Computed values

crystal; space group; theory; result; experimental value
cubic intermetallic Gd₆Zn₂₃; Fm3̄m; PBEsol; "density 8.27 g/cm³; energy above competing phases 16 meV/atom; states at Fermi level 0.42 per eV per atom"; -
MnP-type CoP; -; r²SCAN; "density 6.60 g/cm³; energy above competing phases -18 meV/atom; cohesive energy 4.56 eV/atom; states at Fermi level 0.31 per eV per atom"; density 6.24 g/cm³ (MnP type)
monoclinic mercury cadmium niobium telluride Hg₇Cd₂₄NbTe₃₂; Cm; r2SCAN+rVV10; "density 6.20 g/cm³; energy above competing phases 44 meV/atom; cohesive energy 2.34 eV/atom; states at Fermi level 0.04 per eV per atom"; -
triclinic palladium sulfide Pd₁₃S₂; P1̄; r²SCAN; "density 10.42 g/cm³; energy above competing phases 41 meV/atom; cohesive energy 4.05 eV/atom; states at Fermi level 0.57 per eV per atom"; -
orthorhombic zinc beryllium sulfide ZnBe₂S₃; Cmc2₁; r2SCAN+rVV10; "density 3.13 g/cm³; energy above competing phases 12 meV/atom; cohesive energy 4.25 eV/atom"; -
rhombohedral CdHgTeSe; R3m; r2SCAN+rVV10; "density 6.83 g/cm³; energy above competing phases 41 meV/atom; cohesive energy 2.22 eV/atom; states at Fermi level 0.00 per eV per atom"; -
Ti3ReTc2; P4/mmm; r²SCAN; "density 9.81 g/cm³; energy above competing phases 15 meV/atom; cohesive energy 6.18 eV/atom; states at Fermi level 0.75 per eV per atom"; -
Ca2ZnAsN; P4/mmm; r²SCAN; "density 4.21 g/cm³; energy above competing phases 88 meV/atom; cohesive energy 3.62 eV/atom; states at Fermi level 0.06 per eV per atom"; -
trigonal intermetallic Sc₃Mg₂Tc; P3̄m1; r2SCAN+rVV10; "density 3.86 g/cm³; energy above competing phases 84 meV/atom; cohesive energy 3.88 eV/atom; states at Fermi level 0.72 per eV per atom"; -
LaMn2PN; Cmcm; r²SCAN; "density 6.27 g/cm³; energy above competing phases -74 meV/atom; cohesive energy 4.81 eV/atom; states at Fermi level 0.42 per eV per atom"; -
Ac4Ir6O19; I23; r²SCAN; "density 10.11 g/cm³; energy above competing phases -15 meV/atom; cohesive energy 5.75 eV/atom"; -
orthorhombic intermetallic SrAu₂; Imma; r2SCAN+rVV10; "density 11.06 g/cm³; energy above competing phases -59 meV/atom; cohesive energy 3.95 eV/atom; states at Fermi level 0.28 per eV per atom"; -